Computed values

Calculations on CuPSe3 [P-31m] with r²SCAN yield an E_f of -0.13 eV per atom.
With GGA-PBEsol, we obtain for the scandium aluminum silicide Sc2AlSi2 [Immm] an E_f of -0.76 eV per atom.
With r²SCAN, we obtain for the rubidium calcium antimonide RbCaSb [P4/nmm] an E_f of -1.00 eV per atom.
With r²SCAN+rVV10, we obtain for CuGeI2 [P-3m1] an E_f of -0.17 eV per atom.
With r²SCAN+rVV10, we obtain for K2MgSnI6 [P312] an E_f of -1.15 eV per atom.
Calculations on the Ba-Pt-Zn compound BaPt2Zn2 [I4/mmm] with GGA-PBEsol yield an E_f of -0.59 eV per atom.
Calculations on SiO2 [P6/mmm] with HSE06 yield an E_f of -2.91 eV per atom. As measured, SiO2 (phase not stated) has a formation enthalpy of -910.9 kJ/mol (298.15 K, solid).
Calculations on Zr3SiO8 [I-42m] with r²SCAN yield an E_f of -3.54 eV per atom.
With r²SCAN+rVV10, we obtain for ThTaN3 [R-3c] an E_f of -1.76 eV per atom.
With GGA-PBEsol, we obtain for the Sc-Sn compound ScSn3 [Cmcm] an E_f of -0.41 eV per atom.
Calculations on the protactinium silicide PaSi3 [Pm-3m] with r²SCAN yield an E_f of -0.34 eV per atom.
With r²SCAN, we obtain for the strontium neptunium nitride SrNpN3 [Ibam] an E_f of -1.16 eV per atom.
Calculations on the beryllium indium fluoride BeIn2F4 [P21/m] with r²SCAN yield an E_f of -2.55 eV per atom.
Calculations on Sn(NH3)Br2 [Cm] with r²SCAN+rVV10 yield an E_f of -0.62 eV per atom. Experiment gives Sn(NH3)Br2 (phase not stated) a formation enthalpy of -384 kJ/mol (single crystal).
Calculations on cubic lithium bismuthide [Fm-3m] with HSE06 yield an E_f of -0.63 eV per atom. As measured, it has a formation enthalpy of -230 kJ/mol, or -0.596 eV/atom.
Calculations on the cesium gallium oxide CsGaO2 [Cm] with r²SCAN yield an E_f of -1.97 eV per atom.